Compound  Symmetry  System  Functional  V/N [Å³/atom]
PPbF7  P-1  -  optPBE-vdW  12.9
BaSrLaTaO6  #8  -3% uniaxial strain along [001]  MACE-MPA-0 (machine-learned potential)  15.9
VZnHgGa  #47  -  DFT-PBEsol  15.3
YLu2Hg3  #123  -  SevenNet-l3i5 (machine-learned potential)  25.0
CoNi3Cu2  #156  +1.2% uniaxial strain along [11-20]  DFT-PBEsol  10.7
B5AlN4P2  #146  +0.5% biaxial strain in the (0001) plane  DFT-HSE06  8.9
η-Cu2In  -  -  PET-OMAD-S (machine-learned potential)  14.7
V2CrTi  #123  -  MS-B86bl  13.5
InSiS3  #162  +3% uniaxial strain along [1-100]  r²SCAN+D3(BJ)  22.1
ZrAg5  #123  -  DFT-r2SCAN  18.1
rhombohedral cadmium metastannate  -  R-3 order with 25% unlike pairs  SevenNet-l3i5 (machine-learned potential)  13.6
ordered SrTe0.75S0.25  #221  -  optB88-vdW  35.0